Relaxed structures from a DFT study of V on Si's site at the Si core of the 90° Shockley partial in SiC (F-43m)

They can include metastable forms and reference structures, such as a clean host or a free molecule. Learned potentials proposed many of the starting structures, and made any amorphous part.

The defect in the dipole's cell (C288Si287V, net moment 1 μB), relaxed in r2SCAN:
576
Lattice="15.0888 -15.1411 0.0158 16.9147 15.1411 -0.0209 0 0 12.3218" pbc="T T T"
Si 17.458 -12.283 0.013
C 12.055 -10.416 0.011
Si 13.837 -9.778 0.01
C 8.443 -7.883 0.018
C 13.824 -7.883 0.007
Si 15.608 -7.254 0.006
C 15.645 -5.363 0.005
C 20.928 -5.379 0.006
Si 22.701 -4.785 0.022
Si 6.605 -4.697 0.013
Si 17.432 -4.733 0.003
C 22.754 -2.9 0.023
C 27.847 -2.917 0.007
C 6.538 -2.806 0.01
C 12.193 -2.823 0.001
C 17.538 -2.844 0
Si 2.881 -2.194 0.011
Si 14.031 -2.197 0.002
C 2.623 -0.307 0.031
C 14.284 -0.314 0.003
Si 0.814 0.322 0.003
Si 6.068 0.393 0.02
C 16.272 2.211 -0.003
C 27.268 2.157 0.006
Si 18.075 2.843 -0.006
Si 29.044 2.829 -0.006
Si 12.804 2.886 -0.004
C 18.151 4.734 0
C 23.548 4.682 0.029
C 12.858 4.756 0.004
Si 25.351 5.33 0.005
Si 14.623 5.373 0.002
Si 19.948 5.355 0.005
C 9.34 7.242 -0.003
C 14.634 7.252 0.005
C 19.967 7.254 0.002
Si 11.104 7.851 0.02
Si 16.399 7.886 0
Si 21.756 7.888 0.007
C 11.082 9.714 0.047
C 16.365 9.774 -0.004
C 21.734 9.79 -0.003
Si 12.828 10.354 0.005
Si 18.13 10.409 -0.007
C 18.036 12.3 -0.014
Si 14.472 12.907 -0.017
Si 10.831 0.472 0.092
Si 23.543 2.756 0.065
Si 24.524 -2.324 0.17
C 25.057 -0.5 0.606
V 8.603 0.415 1.243
C 26.592 -0.494 1.316
C 13.053 -12.936 1.547
C 14.739 -10.406 1.549
C 20.031 -10.362 1.533
Si 16.506 -9.77 1.548
C 11.131 -7.888 1.548
C 16.492 -7.884 1.546
C 21.776 -7.878 1.538
Si 12.93 -7.254 1.548
Si 18.262 -7.249 1.544
C 12.967 -5.353 1.547
C 18.293 -5.367 1.543
Si 20.067 -4.751 1.545
Si 9.367 -4.666 1.514
Si 14.772 -4.729 1.546
C 20.15 -2.868 1.539
C 14.878 -2.837 1.546
C 9.41 -2.732 1.461
Si 16.695 -2.204 1.538
Si 11.326 -2.15 1.525
C 22.172 -0.381 1.489
C 16.933 -0.318 1.524
Si 13.469 0.333 1.547
Si 18.758 0.312 1.497
Si 30.176 0.311 1.511
C 3.262 2.231 1.535
C 13.635 2.22 1.537
C 18.958 2.2 1.527
C 8.434 2.37 1.498
Si 15.416 2.849 1.538
Si 20.793 2.805 1.533
Si 4.981 2.911 1.522
Si 10.187 2.93 1.528
C 15.491 4.736 1.541
C 20.845 4.71 1.543
C 26.244 4.665 1.539
C 10.22 4.79 1.539
Si 6.698 5.406 1.511
Si 11.986 5.378 1.545
Si 17.271 5.368 1.54
C 17.29 7.259 1.541
C 22.667 7.252 1.55
Si 13.747 7.872 1.547
Si 19.071 7.891 1.54
C 13.715 9.749 1.548
C 19.043 9.788 1.536
Si 15.464 10.395 1.536
Si 20.824 10.431 1.536
C 15.374 12.281 1.524
Si 17.112 12.93 1.523
C 16.891 14.822 1.518
Si 14.815 -12.295 1.551
Si 11.132 -9.805 1.552
Si 23.547 -7.292 1.55
Si 7.545 -7.233 1.56
C 23.543 -5.444 1.559
C 7.551 -5.3 1.55
Si 25.293 -4.838 1.625
C 3.833 -2.81 1.556
Si 21.925 -2.271 1.553
Si 26.967 -2.33 1.555
Si 5.623 -2.147 1.57
C 5.348 -0.255 1.605
C 11.702 -0.288 1.568
Si 3.483 0.347 1.562
Si 26.269 2.727 1.552
Si 22.653 5.328 1.568
C 11.989 7.242 1.556
C 25.265 -2.995 1.715
C 24.384 2.107 1.657
Si 23.92 0.232 1.869
C 9.128 -0.325 3.04
C 29.28 -0.337 3.011
Si 21.34 0.269 3.018
Si 27.403 0.264 2.963
Si 7.569 2.969 3.031
C 15.716 -12.926 3.089
Si 17.464 -12.284 3.094
C 12.051 -10.424 3.089
C 17.395 -10.401 3.088
Si 13.834 -9.783 3.088
Si 19.149 -9.757 3.083
C 8.443 -7.886 3.097
C 13.824 -7.888 3.086
C 19.132 -7.885 3.083
Si 15.608 -7.255 3.085
Si 20.895 -7.271 3.081
Si 10.238 -7.234 3.085
C 15.646 -5.366 3.083
C 20.904 -5.414 3.085
C 10.258 -5.307 3.075
Si 22.67 -4.845 3.092
Si 12.081 -4.704 3.086
Si 17.432 -4.734 3.082
Si 6.654 -4.642 3.097
C 22.677 -3.018 3.089
C 27.85 -2.903 3.102
C 12.161 -2.804 3.092
C 17.535 -2.847 3.079
C 6.649 -2.673 3.099
Si 2.871 -2.197 3.089
Si 14.02 -2.191 3.087
Si 19.325 -2.222 3.076
Si 8.605 -2.118 3.053
C 2.629 -0.306 3.086
C 14.28 -0.307 3.099
C 19.545 -0.334 3.054
Si 0.826 0.324 3.07
Si 16.094 0.324 3.078
Si 10.859 0.352 3.099
C 11.013 2.24 3.067
C 16.279 2.212 3.075
C 21.657 2.157 3.096
C 27.244 2.163 3.065
C 5.819 2.356 3.075
Si 18.082 2.841 3.071
Si 29.033 2.818 3.061
Si 12.785 2.855 3.077
C 12.845 4.736 3.084
C 18.157 4.735 3.077
C 23.545 4.681 3.129
C 7.573 4.819 3.056
Si 25.352 5.326 3.087
Si 9.342 5.401 3.073
Si 14.616 5.363 3.082
Si 19.955 5.358 3.082
C 14.629 7.245 3.085
C 9.339 7.254 3.082
C 19.976 7.264 3.08
Si 11.108 7.847 3.102
Si 16.396 7.882 3.081
Si 21.771 7.904 3.086
C 11.092 9.7 3.129
C 16.362 9.771 3.077
C 21.764 9.828 3.077
Si 12.828 10.358 3.094
Si 18.126 10.407 3.074
C 18.03 12.296 3.064
Si 14.467 12.916 3.056
Si 6.026 0.51 3.208
Si 23.532 2.757 3.185
Si 24.358 -2.348 3.267
C 23.845 -0.513 3.731
Si 8.121 0.511 4.296
C 22.304 -0.501 4.404
C 26.735 -0.381 4.548
C 13.039 -12.939 4.622
Si 14.808 -12.301 4.628
C 14.734 -10.41 4.629
C 20.027 -10.359 4.633
Si 11.15 -9.783 4.63
Si 16.503 -9.773 4.628
C 11.141 -7.876 4.624
C 16.488 -7.887 4.626
C 21.775 -7.872 4.625
Si 18.258 -7.252 4.623
Si 23.547 -7.281 4.638
Si 7.543 -7.236 4.639
Si 12.936 -7.249 4.625
C 12.973 -5.353 4.621
C 18.287 -5.374 4.623
C 23.545 -5.427 4.645
C 7.55 -5.307 4.636
Si 20.061 -4.764 4.623
Si 9.367 -4.676 4.633
Si 14.775 -4.729 4.622
C 20.136 -2.891 4.62
C 3.81 -2.831 4.625
C 9.405 -2.761 4.64
C 14.885 -2.84 4.62
Si 21.907 -2.328 4.611
Si 26.961 -2.273 4.632
Si 16.697 -2.203 4.618
Si 5.578 -2.147 4.631
C 16.934 -0.317 4.615
Si 3.424 0.337 4.644
Si 13.439 0.339 4.646
Si 18.738 0.316 4.6
Si 30.155 0.309 4.57
C 3.252 2.23 4.624
C 13.636 2.222 4.62
C 18.946 2.205 4.615
C 8.432 2.328 4.562
Si 15.421 2.847 4.616
Si 20.773 2.819 4.62
Si 26.339 2.806 4.638
Si 4.975 2.913 4.625
Si 10.191 2.906 4.601
C 15.492 4.735 4.621
C 20.838 4.72 4.627
C 26.279 4.71 4.622
C 10.213 4.771 4.61
Si 22.646 5.339 4.649
Si 6.695 5.411 4.601
Si 11.982 5.371 4.626
Si 17.273 5.365 4.619
C 11.987 7.237 4.638
C 17.289 7.256 4.62
C 22.664 7.257 4.631
Si 13.747 7.867 4.627
Si 19.07 7.886 4.62
C 13.717 9.742 4.628
C 19.038 9.78 4.614
Si 15.463 10.396 4.616
Si 20.816 10.421 4.615
C 15.372 12.286 4.602
Si 17.112 12.931 4.602
C 16.891 14.824 4.583
Si 25.302 -4.826 4.684
C 25.279 -2.974 4.74
Si 11.297 -2.154 4.652
C 5.174 -0.28 4.676
C 11.595 -0.27 4.694
C 24.557 2.141 4.741
Si 24.989 0.259 4.954
C 7.807 -0.287 5.989
Si 21.512 0.26 6.047
Si 8.32 -2.145 6.103
C 19.632 -0.336 6.1
C 29.364 -0.34 6.127
Si 27.569 0.263 6.082
C 21.688 2.158 6.137
C 5.869 2.26 6.149
Si 7.584 2.94 6.11
C 7.575 4.796 6.133
Si 9.342 5.39 6.149
C 18.032 12.299 6.146
Si 14.473 12.907 6.144
C 15.707 -12.927 6.171
Si 17.455 -12.283 6.173
C 12.055 -10.417 6.171
C 17.393 -10.396 6.169
Si 13.837 -9.779 6.17
Si 19.144 -9.738 6.164
C 8.444 -7.884 6.179
C 13.824 -7.884 6.167
C 19.135 -7.865 6.164
Si 15.608 -7.253 6.166
Si 10.244 -7.247 6.167
Si 20.904 -7.248 6.164
C 15.646 -5.363 6.165
C 20.927 -5.376 6.167
C 10.277 -5.339 6.156
Si 22.7 -4.784 6.183
Si 6.601 -4.698 6.174
Si 12.093 -4.718 6.162
Si 17.432 -4.732 6.163
C 22.754 -2.899 6.184
C 27.847 -2.917 6.168
C 6.524 -2.806 6.171
C 12.199 -2.827 6.159
C 17.538 -2.843 6.159
Si 2.876 -2.196 6.173
Si 14.036 -2.197 6.161
Si 19.337 -2.219 6.152
C 2.618 -0.308 6.19
C 14.3 -0.314 6.161
Si 0.812 0.322 6.163
Si 16.094 0.323 6.15
Si 6.043 0.364 6.185
C 16.278 2.212 6.158
C 27.268 2.157 6.167
C 11.071 2.349 6.153
Si 18.078 2.843 6.154
Si 23.543 2.756 6.226
Si 29.044 2.828 6.155
Si 12.824 2.9 6.159
C 18.153 4.734 6.161
C 23.548 4.682 6.19
C 12.867 4.766 6.166
Si 25.351 5.329 6.166
Si 14.629 5.378 6.163
Si 19.949 5.355 6.165
C 9.339 7.244 6.158
C 14.636 7.256 6.166
C 19.966 7.253 6.163
Si 11.104 7.853 6.18
Si 16.401 7.888 6.161
Si 21.756 7.887 6.168
C 11.082 9.716 6.208
C 16.364 9.775 6.157
C 21.731 9.788 6.158
Si 12.828 10.355 6.166
Si 18.129 10.409 6.154
Si 24.524 -2.323 6.331
Si 10.92 0.502 6.288
C 25.058 -0.5 6.767
Si 8.819 0.508 7.319
C 26.592 -0.494 7.477
C 9.414 -2.74 7.612
C 22.171 -0.381 7.649
C 8.447 2.32 7.63
C 13.053 -12.936 7.708
Si 14.814 -12.296 7.712
C 14.738 -10.406 7.71
C 20.027 -10.361 7.691
Si 11.132 -9.807 7.714
Si 16.505 -9.77 7.709
C 11.133 -7.893 7.709
C 16.491 -7.883 7.707
C 21.774 -7.876 7.699
Si 12.932 -7.256 7.709
Si 23.546 -7.291 7.711
Si 7.546 -7.233 7.721
Si 18.261 -7.247 7.705
C 12.97 -5.356 7.707
C 18.292 -5.366 7.704
C 23.543 -5.443 7.72
C 7.552 -5.3 7.709
Si 9.371 -4.667 7.67
Si 14.774 -4.73 7.706
Si 20.067 -4.75 7.707
C 20.149 -2.866 7.7
C 3.825 -2.814 7.718
C 14.882 -2.837 7.706
Si 21.925 -2.271 7.714
Si 26.967 -2.329 7.716
Si 11.342 -2.154 7.683
Si 16.698 -2.203 7.699
Si 5.609 -2.144 7.731
C 11.761 -0.3 7.739
C 16.938 -0.317 7.686
Si 3.476 0.345 7.724
Si 13.504 0.328 7.714
Si 18.761 0.312 7.659
Si 30.177 0.311 7.673
C 3.256 2.23 7.694
C 13.647 2.22 7.7
C 18.959 2.2 7.689
Si 26.269 2.726 7.713
Si 20.794 2.805 7.694
Si 4.975 2.911 7.676
Si 10.199 2.948 7.685
Si 15.424 2.85 7.7
C 15.495 4.737 7.702
C 20.846 4.71 7.704
C 26.244 4.665 7.701
C 10.218 4.797 7.699
Si 22.654 5.328 7.729
Si 6.693 5.409 7.67
Si 11.988 5.381 7.705
Si 17.274 5.368 7.701
C 11.989 7.244 7.717
C 17.29 7.26 7.702
C 22.668 7.252 7.711
Si 13.748 7.873 7.708
Si 19.071 7.891 7.702
C 13.715 9.75 7.71
C 19.042 9.787 7.697
Si 15.464 10.395 7.698
Si 20.822 10.43 7.697
C 15.373 12.281 7.685
Si 17.112 12.93 7.686
C 16.893 14.822 7.681
Si 25.292 -4.838 7.786
C 5.32 -0.257 7.771
C 24.383 2.107 7.818
C 25.265 -2.994 7.876
Si 23.92 0.232 8.03
C 9.11 -0.283 9.029
Si 27.403 0.264 9.125
C 17.394 -10.4 9.249
Si 13.834 -9.783 9.249
Si 19.148 -9.755 9.242
C 13.824 -7.888 9.248
C 19.131 -7.884 9.244
Si 15.608 -7.255 9.247
Si 20.894 -7.27 9.242
Si 10.239 -7.237 9.244
C 15.646 -5.365 9.245
C 20.903 -5.413 9.246
C 10.262 -5.312 9.23
Si 12.085 -4.708 9.245
Si 17.432 -4.733 9.244
C 17.535 -2.846 9.241
Si 14.027 -2.192 9.248
Si 19.326 -2.221 9.238
Si 8.609 -2.108 9.181
C 19.546 -0.333 9.217
C 29.281 -0.336 9.172
Si 0.827 0.324 9.235
Si 10.876 0.344 9.241
Si 16.104 0.324 9.245
Si 21.34 0.269 9.18
C 11.013 2.236 9.218
C 16.283 2.212 9.238
C 27.244 2.163 9.226
C 5.813 2.363 9.226
Si 18.084 2.841 9.234
Si 29.033 2.818 9.222
Si 12.787 2.854 9.235
Si 7.57 2.958 9.173
C 12.845 4.735 9.243
C 18.158 4.736 9.239
C 7.576 4.809 9.202
Si 25.352 5.326 9.248
Si 9.341 5.402 9.234
Si 14.617 5.363 9.242
Si 19.955 5.358 9.243
C 14.629 7.245 9.246
C 9.338 7.255 9.243
C 19.977 7.265 9.241
Si 16.396 7.883 9.242
Si 21.772 7.905 9.247
C 16.361 9.771 9.238
C 21.765 9.83 9.237
Si 18.126 10.407 9.235
C 18.03 12.297 9.227
Si 14.467 12.916 9.217
C 15.715 -12.926 9.251
Si 17.463 -12.284 9.254
C 12.051 -10.424 9.251
C 8.443 -7.886 9.258
Si 22.67 -4.844 9.253
Si 6.656 -4.638 9.255
C 22.677 -3.018 9.25
C 27.85 -2.903 9.263
C 12.171 -2.81 9.251
C 6.653 -2.667 9.253
Si 2.872 -2.197 9.252
C 2.632 -0.305 9.254
C 14.298 -0.309 9.268
C 21.657 2.157 9.257
Si 23.532 2.757 9.347
C 23.545 4.681 9.29
Si 11.107 7.847 9.263
C 11.092 9.7 9.29
Si 12.828 10.358 9.255
Si 24.358 -2.348 9.428
Si 6.011 0.513 9.353
C 23.845 -0.513 9.893
Si 8.112 0.519 10.341
C 22.305 -0.501 10.565
C 26.735 -0.381 10.709
Si 30.155 0.309 10.732
C 8.425 2.324 10.703
C 16.891 14.824 10.746
C 13.039 -12.939 10.784
Si 14.809 -12.3 10.79
C 14.735 -10.41 10.791
C 20.028 -10.356 10.792
Si 11.15 -9.783 10.791
Si 16.503 -9.773 10.789
C 11.141 -7.875 10.786
C 16.489 -7.887 10.788
C 21.777 -7.875 10.782
Si 18.258 -7.252 10.784
Si 23.547 -7.282 10.799
Si 7.545 -7.234 10.798
Si 12.936 -7.249 10.787
C 12.972 -5.353 10.783
C 18.287 -5.374 10.785
C 23.545 -5.427 10.806
C 7.553 -5.303 10.794
Si 20.061 -4.765 10.784
Si 25.302 -4.826 10.845
Si 9.373 -4.675 10.779
Si 14.776 -4.729 10.785
C 20.136 -2.891 10.782
C 3.819 -2.826 10.785
C 9.422 -2.755 10.768
C 14.885 -2.84 10.784
Si 21.907 -2.328 10.772
Si 26.961 -2.273 10.793
Si 11.306 -2.159 10.803
Si 16.698 -2.203 10.782
Si 5.593 -2.142 10.793
C 5.194 -0.273 10.846
C 11.582 -0.276 10.839
C 16.936 -0.318 10.782
Si 3.432 0.34 10.811
Si 13.432 0.337 10.803
Si 18.74 0.316 10.764
C 3.255 2.232 10.784
C 13.63 2.219 10.78
C 18.946 2.206 10.778
Si 15.417 2.846 10.777
Si 20.773 2.82 10.782
Si 26.339 2.806 10.799
Si 4.974 2.92 10.778
Si 10.183 2.9 10.754
C 15.49 4.734 10.781
C 20.838 4.72 10.788
C 26.279 4.71 10.784
C 10.211 4.767 10.767
Si 22.647 5.34 10.81
Si 6.698 5.406 10.755
Si 11.98 5.368 10.785
Si 17.272 5.365 10.78
C 11.986 7.234 10.799
C 17.289 7.256 10.781
C 22.665 7.259 10.792
Si 13.747 7.866 10.788
Si 19.07 7.887 10.781
C 13.717 9.741 10.789
C 19.04 9.782 10.775
Si 15.463 10.396 10.777
Si 20.82 10.424 10.775
C 15.372 12.286 10.764
Si 17.113 12.932 10.764
C 25.279 -2.974 10.901
C 24.557 2.141 10.902
Si 24.989 0.259 11.115
C 7.894 -0.346 11.977
Si 8.35 -2.166 12.233
Si 21.512 0.26 12.209
Si 27.568 0.263 12.243
C 15.71 -12.926 12.332
C 17.395 -10.396 12.33
Si 19.148 -9.739 12.325
C 19.137 -7.866 12.325
Si 20.907 -7.252 12.324
Si 10.242 -7.243 12.327
C 10.273 -5.33 12.315
Si 12.091 -4.715 12.324
Si 19.337 -2.22 12.314
C 19.633 -0.337 12.263
C 29.362 -0.34 12.288
Si 16.086 0.323 12.313
C 21.689 2.158 12.299
C 5.869 2.273 12.305
C 11.044 2.325 12.308
Si 7.588 2.936 12.271
C 7.577 4.795 12.288
Si 9.345 5.386 12.311
